Simulation summary

We ran r²SCAN on MgBe2Nb2S6 (space group Pm) and found that its energy above competing phases is 26 meV/atom and its cohesive energy is 4.97 eV/atom.
When ordered ZrBr1.5Cl0.5 (space group P2_1/m) is calculated with r²SCAN+rVV10, the density is 5.05 g/cm³, the energy above competing phases is 22 meV/atom and the cohesive energy is 4.58 eV/atom.
We ran r²SCAN on BaMn3O4 (space group I-42m) and found that its formation energy is -2.07 eV/atom.
When CePd6Bi (space group P4/mmm) is calculated with r²SCAN, the density is 11.76 g/cm³, the energy above competing phases is 15 meV/atom, the cohesive energy is 4.38 eV/atom and the states at Fermi level is 0.48 per eV per atom.
When AuInO2 (space group R-3m) is calculated with r²SCAN+rVV10, the volume is 14.6 Å³/atom.
We ran r²SCAN on LuBiO2Cl2 (space group P4mm) and found that its formation energy is -2.36 eV/atom.
We ran r²SCAN on Cs2SrH4 (space group I4/mmm) and found that its net magnetic moment is 0.00 μB/atom.
When FeSeBr7 (space group Pc) is calculated with r²SCAN+rVV10, the density is 3.84 g/cm³, the energy above competing phases is 1 meV/atom and the cohesive energy is 2.39 eV/atom.
We ran PBE on Ir3Al4Si3 (space group Im-3m) and found that its net magnetic moment is 0.00 μB/atom.
When YBS3 (space group P2_1) is calculated with r²SCANh, the theoretical least direct gap is 2.85 eV, the density is 3.42 g/cm³ and the energy above competing phases is 63 meV/atom.
When K3La3Te2S4 (space group R-3m) is calculated with HSE06, the theoretical least direct gap is 2.35 eV.
When CsScBr3 (space group P6_3/mmc) is calculated with r²SCAN+rVV10, the volume is 32.2 Å³/atom.
We ran PBE on Y2OS2 (space group P2_1/c) and found that its formation energy is -2.65 eV/atom.
We ran r²SCAN, from the elastic constants on RhF6 (rhodium hexafluoride) (space group R-3) and found that its longitudinal sound speed of a polycrystal is 2.06 km/s, its shear sound speed of a polycrystal is 1.22 km/s and its Debye temperature from the elastic constants is 166 K.
When NbReO6 (space group C2/m) is calculated with HSE06, the theoretical least direct gap is 3.75 eV.
When PaSbTe (space group I4/mmm) (non-spin-polarized) is calculated with r²SCAN+rVV10, the density is 9.64 g/cm³, the cohesive energy is 4.84 eV/atom and the states at Fermi level is 1.525 per eV per atom.